Simulation summary

Crystal & System & Functional & Remark & Adsorption energy, negative when adsorption is favourable [eV] \\
\hline
HfCp(NMe2)3 adsorbed on amorphous SiO2 with 2.1 OSiMe3 and 2.1 OH per nm² & coverage 0.69 per nm², intact & ωB97M-V//r2SCAN+rVV10 & not checked against measurements; one small patch, and a learned potential made the glass; the surface is metastable, as it has a lower form & -0.92 \\